Calculated properties

r2SCAN + T-matrix and Boltzmann transport run on zinc-blende InP, vacancy on In's site, charge -3, no free-carrier scattering (remark: this method missed its lab check on dopants that give free carriers; the defect's scattering is probably a little low; the change in the bonds probably reaches beyond the atoms calculated; a lower structure may have been missed; this charge state may not be the stable one) finished: 300 K lattice thermal conductivity at a defect density of 1E17 cm-3 = 63.5 W/(m·K), κ_ph (T = 300 K, n_def = 1 × 10¹⁸ cm⁻³) = 58.2 W/(m·K), phonon contribution to the thermal conductivity at 300 K with 1 × 10¹⁹ defects per cm³ = 37.8 W/(m·K), lattice thermal conductivity at 300 K for a defect concentration of 1 × 10²⁰ cm⁻³ = 15.7 W/(m·K)
r2SCAN + T-matrix and Boltzmann transport run on corundum-type Ga2O3, H interstitial defect, charge +1, no free-carrier scattering, 1e20 defects/cm³ (remark: this method missed its lab check on dopants that give free carriers; the defect's scattering is probably a little low) finished: phonon thermal conductivity normal to the c-axis at 300 K = 15.1 W/(m·K), κ_ph(300 K) along c = 15.8 W/(m·K)
HSE06 (partly with r2SCAN force constants) + T-matrix and Boltzmann transport run on wurtzite ZnO (space group P63mc), Au atom occupying a Zn lattice site, charge -1, Au relaxed off the site, no free-carrier scattering, 1e20 defects/cm³, averaged over directions (remark: the same calculation in r2SCAN missed its lab check on dopants that give free carriers) finished: κ_L (300 K, defect mass perturbation only) = 33.2 W/(m·K)
PBEsol (partly with r2SCAN force constants) + T-matrix and Boltzmann transport run on monoclinic HfO2, Be atom occupying a Hf lattice site, charge -2, Be relaxed off the site, like an interstitial beside a vacancy, no free-carrier scattering, 1e20 defects/cm³, averaged over directions (remark: the same calculation in r2SCAN missed its lab check on dopants that give free carriers; the defect's scattering is probably a little low; the host's anharmonic force constants fit less well than usual) finished: κ_L (300 K, defect IFC perturbation only) = 8.91 W/(m·K)
PBEsol (partly with r2SCAN force constants) + T-matrix and Boltzmann transport run on 3C-SiC (space group F-43m), Li on C's site, charge +3, Li relaxed off the site, like an interstitial beside a vacancy, no free-carrier scattering, 1e20 defects/cm³ (remark: the same calculation in r2SCAN missed its lab check on dopants that give free carriers; may not be converged in the phonon mesh; from a small supercell, whose images affect the defect strongly) finished: κ_L (300 K, defect mass perturbation only) = 475 W/(m·K)
r2SCAN + T-matrix and Boltzmann transport run on zinc-blende Ge0.5Si0.5 (space group F-43m), Zr atom occupying a Si lattice site, ordered model, neutral, Zr relaxed off the site (remark: this method missed its lab check; the real, disordered material conducts heat much less well) finished: 300 K lattice thermal conductivity at a defect density of 1E17 cm-3 = 126 W/(m·K), κ_ph (T = 300 K, n_def = 1 × 10¹⁸ cm⁻³) = 117 W/(m·K), phonon contribution to the thermal conductivity at 300 K with 1 × 10¹⁹ defects per cm³ = 80.9 W/(m·K), lattice thermal conductivity at 300 K for a defect concentration of 1 × 10²⁰ cm⁻³ = 34.8 W/(m·K), κ_L at 300 K with 1 × 10²¹ defects/cm³ = 11.9 W/(m·K)
r2SCAN + T-matrix and Boltzmann transport run on BN (space group F-43m), C atom occupying a B lattice site, charge +1, no free-carrier scattering (remark: this method missed its lab check on dopants that give free carriers; the defect's scattering is probably a little low) finished: 300 K lattice thermal conductivity at a defect density of 1E17 cm-3 = 814 W/(m·K), κ_ph (T = 300 K, n_def = 1 × 10¹⁸ cm⁻³) = 814 W/(m·K), phonon contribution to the thermal conductivity at 300 K with 1 × 10¹⁹ defects per cm³ = 809 W/(m·K), lattice thermal conductivity at 300 K for a defect concentration of 1 × 10²⁰ cm⁻³ = 767 W/(m·K), κ_L at 300 K with 1 × 10²¹ defects/cm³ = 567 W/(m·K)
HSE06 (partly with r2SCAN force constants) + T-matrix and Boltzmann transport run on C (space group Fd-3m), Te on a lattice site, charge -1, 1 unpaired electron, Te relaxed off the site, no free-carrier scattering, 1e20 defects/cm³ (remark: the same calculation in r2SCAN missed its lab check on dopants that give free carriers; leaves out scattering by the defect's spin or reorientation; from a small supercell, whose images affect the defect strongly) finished: LTC at 300 K with a 20 nm boundary MFP = 55.1 W/(m·K), LTC at 300 K with a 100 nm boundary MFP = 122 W/(m·K), LTC at 300 K with a 1000 nm boundary MFP = 187 W/(m·K)